Simulation summary

bare Mo(110), reaction Ru(C6H6)(chd) → Ru(C6H6)* + chd* (Ru(C6H6)(chd) = (benzene)(1,3-cyclohexadiene)ruthenium), 1.12 nm² cell, gas at 10 Pa by transition-state theory on optB88-vdW//r2SCAN+rVV10 (remark: r2SCAN+rVV10 missed its lab check on sticking probabilities; from a constrained structure, not a true saddle; with estimated vibrations) => common logarithm of the rate coefficient for the reverse process (per second) at 250 °C 3.0
clean (0001) facet of Ru, reaction HfCp(NMe2)3 → C11H22HfN3* + H* (by C-H scission; HfCp(NMe2)3 = (cyclopentadienyl)tris(dimethylamido)hafnium) at a full inhibitor layer of benzaldehyde (bound by benzaldehyde → C7H5O* + ½ H2; 2.5 per nm²), in-plane cell area 1.57 nm², pressure of the gas 10 Pa by transition-state theory on rev-vdW-DF2//r2SCAN+rVV10 (remark: not checked against measurements; a product has no bond to the surface, and might desorb; with estimated vibrations) => common logarithm of the rate coefficient for the reverse process (per second) at 250 °C 8.7
clean NiSi(010) facet (space group No. 62 in the Pnma setting, shortest lattice vector b), reaction BuSH → SBu* + H* (by S-H scission; BuSH = butanethiol), in-plane cell area 1.13 nm², pressure of the gas 10 Pa by transition-state theory on optB88-vdW//r2SCAN+rVV10 (remark: r2SCAN+rVV10 missed its lab check on sticking probabilities; the slab has a lower form) => common logarithm of the rate coefficient for the reverse process (per second) at 250 °C 3.1, log10 of the reactive sticking probability at 250 °C 0.0
clean (110) facet of W, reaction WCl5 → WCl4* + Cl* at a full inhibitor layer of (dimethylamino)trimethylsilane (bound by SiMe3(NMe2) → SiC5H14N* + ½ H2; 2.0 per nm²), less one molecule per cell,, in-plane cell area 1.48 nm², pressure of the gas 10 Pa by transition-state theory on r2SCAN+rVV10 (remark: not checked against measurements; from a constrained structure, not a true saddle; other bonds change too; with estimated vibrations) => common logarithm of the rate coefficient for the reverse process (per second) at 400 °C 8.0
amorphous SiO2 with 4.1 OH/nm², reaction O-H* + Si(NCO)4 → O-Si(NCO)3* + HNCO, in-plane cell area 1.45 nm², pressure of the gas 10 Pa by transition-state theory on r2SCAN+rVV10 (remark: this method missed its lab check on sticking probabilities; one patch of a glass that a learned potential made; the slab has a lower form) => common logarithm of the rate coefficient for the reverse process (per second) at 250 °C 0.6, log10 of the reactive sticking probability at 250 °C -9.5
TiN(111), with a full layer of O in the places of the next N, and H on one O in three, reaction O-H* + WF6 → O-WF5* + HF, 0.93 nm² cell, gas at 10 Pa by transition-state theory on r2SCAN+rVV10 (remark: this method missed its lab check on sticking probabilities) => common logarithm of the rate coefficient for the reverse process (per second) at 250 °C 9.5, log10 of the reactive sticking probability at 250 °C -1.0
a-Si3N4 slab terminated by NH2 (4.3 nm⁻²) and NH (4.3 nm⁻²), reaction N-H* + HfCpCl3 → N-Hf(C5H5)Cl2* + HCl (HfCpCl3 = trichloro(cyclopentadienyl)hafnium), in-plane cell area 1.16 nm², pressure of the gas 10 Pa by transition-state theory on HSE06-D3(BJ)//r2SCAN+rVV10 (remark: r2SCAN+rVV10 missed its lab check on sticking probabilities; its edge-sharing tetrahedra may be unusually reactive; one patch of a glass that a learned potential made; the adsorbed by-product has given its proton to another atom; the slab has a lower form) => common logarithm of the rate coefficient for the reverse process (per second) at 250 °C 10.8
amorphous HfO2 with 6.7 OH/nm², reaction Hf(NEtMe)4 → HfC12H32N4(H)* (in which the surface's O-H bond parts, with what it took from the surface in brackets; Hf(NEtMe)4 = tetrakis(ethylmethylamido)hafnium) at a full inhibitor layer of aniline (bound by aniline + OH* → C6H6N* + H2O; 4.2 per nm²), less one molecule per cell,, in-plane cell area 1.19 nm², pressure of the gas 10 Pa by transition-state theory on HSE06-D3(BJ)//r2SCAN+rVV10 (remark: not checked against measurements; one patch of a glass that a learned potential made; with estimated vibrations) => common logarithm of the rate coefficient for the reverse process (per second) at 250 °C 10.4
bare C54-TiSi2(001), reaction [C2H5O]* + MoO2Cl2 → Cl* + [C2H5O]MoO2Cl at a full inhibitor layer of ethanol (bound by EtOH → C2H5O* + H*; 5.1 per nm²), 1.57 nm² cell, gas at 10 Pa by transition-state theory on r2SCAN+rVV10 (remark: not checked against measurements; from a constrained structure, not a true saddle; other bonds change too; the slab has a lower form; the top may be a constrained point on the way into the layer; with estimated vibrations) => common logarithm of the rate coefficient for the reverse process (per second) at 400 °C 8.0
Cu native-oxide surrogate, Cu2O(100) with 5.6 bridging OH per square nanometer, reaction C4H9S* + H2 → BuSH + H* at a full inhibitor layer of butanethiol (bound by BuSH + OH* → C4H9S* + H2O; 5.6 per nm²), in-plane cell area 1.43 nm², pressure of the gas 10 Pa by transition-state theory on r2SCAN+rVV10 (remark: this method missed its lab check on layers' densities and losses; a higher saddle may lie on the way) => common logarithm of the rate coefficient for the reverse process (per second) at 250 °C 7.7, log10 of the reactive sticking probability at 250 °C -18.1
Si(100)-(2×1), with one H on each dimer atom, carrying the product of Si-H* + RuCpEt(CO)2 → Si-RuEt(CO)2* + CpH, reaction RuEt(CO)2* + H2 → RuH(CO)2* + C2H6 (with further changes of bonds), 1.18 nm² cell, gas at 10 Pa by transition-state theory on HSE06-D3(BJ)//r2SCAN+rVV10 (remark: not checked against measurements; a lower path may exist; other bonds change too) => common logarithm of the rate coefficient for the reverse process (per second) at 250 °C 4.7
bare Cu(111), reaction C4H10O3P* + H2 → BuPO3H2 + H* at a full inhibitor layer of butylphosphonic acid (bound by BuPO3H2 → PC4H10O3* + ½ H2; 5.4 per nm²), 1.48 nm² cell, gas at 10 Pa by transition-state theory on r2SCAN+rVV10 (remark: this method missed its lab check on layers' densities and losses; the saddle may be that of another motion; the top comes before the co-reactant splits) => common logarithm of the rate coefficient for the reverse process (per second) at 250 °C 2.0, log10 of the reactive sticking probability at 250 °C -12.0
amorphous Al2O3 with 7.2 OH/nm², reaction O-H* + Mo(NtBu)2(NMe2)2 → O-Mo(NtBu)2(NMe2)* + HNMe2 (Mo(NtBu)2(NMe2)2 = bis(tert-butylimido)bis(dimethylamido)molybdenum) at a full inhibitor layer of bis(dimethylamino)dimethylsilane (bound by SiMe2(NMe2)2 + H* → SiC4H12N* + C2H7N; 1.8 per nm²), less one molecule per cell,, in-plane cell area 1.11 nm², pressure of the gas 10 Pa by transition-state theory on HSE06-D3(BJ)//r2SCAN+rVV10 (remark: not checked against measurements; from a constrained structure, not a true saddle; one patch of a glass that a learned potential made; the slab has a lower form; the top may be a constrained point on the way into the layer; with estimated vibrations) => common logarithm of the rate coefficient for the reverse process (per second) at 250 °C 8.4, log10 of the reactive sticking probability at 250 °C -2.3
hydroxyl-covered wurtzite ZnO(0001) (bridging OH coverage 5.6 nm⁻²), reaction MoO2Cl2 → MoO2Cl* + Cl*, in-plane cell area 1.08 nm², pressure of the gas 10 Pa by transition-state theory on HSE06-D3(BJ)//r2SCAN+rVV10 (remark: r2SCAN+rVV10 missed its lab check on sticking probabilities; a higher saddle may lie on the way; a lower path may exist; other bonds change too; the polar slab has an unscreened field) => common logarithm of the rate coefficient for the reverse process (per second) at 250 °C 10.2
hydroxylated m-ZrO2(-111) with 4.5 bridging OH/nm², reaction O-H* + Hf(NMe2)4 → O-Hf(NMe2)3* + HNMe2 (Hf(NMe2)4 = tetrakis(dimethylamido)hafnium), in-plane cell area 1.33 nm², pressure of the gas 10 Pa by transition-state theory on optB88-vdW//r2SCAN+rVV10 (remark: r2SCAN+rVV10 missed its lab check on sticking probabilities) => common logarithm of the rate coefficient for the reverse process (per second) at 250 °C 6.7, log10 of the reactive sticking probability at 250 °C 0.0
amorphous TiO2 with 4.1 OH per nm², reaction C2H3O2* + H2O → AcOH + OH* at a full inhibitor layer of acetic acid (bound by AcOH + OH* → C2H3O2* + H2O; 4.1 per nm²), 1.46 nm² cell, gas at 10 Pa by transition-state theory on HSE06-D3(BJ)//r2SCAN+rVV10 (remark: r2SCAN+rVV10 missed its lab check on layers' densities and losses; one patch of a glass that a learned potential made) => common logarithm of the rate coefficient for the reverse process (per second) at 250 °C 12.6, activation energy from the local Arrhenius slope for gaseous product desorption at 250 °C 1.16 eV, common logarithm of k_des in s⁻¹ for the volatile product at 250 °C 6.3, log10 of the reactive sticking probability at 250 °C -3.5
bare WC(0001), ending in W, reaction Ru(EtCp)2 → C14H17Ru* + H* (by C-H scission; Ru(EtCp)2 = bis(ethylcyclopentadienyl)ruthenium) at a full inhibitor layer of aniline (bound by aniline → C6H6N* + ½ H2; 3.4 per nm²), in-plane cell area 0.88 nm², pressure of the gas 10 Pa by transition-state theory on r2SCAN+rVV10 (remark: not checked against measurements; an unconfirmed saddle; other bonds change too; with estimated vibrations) => common logarithm of the rate coefficient for the reverse process (per second) at 250 °C 7.3, log10 of the reactive sticking probability at 250 °C -7.5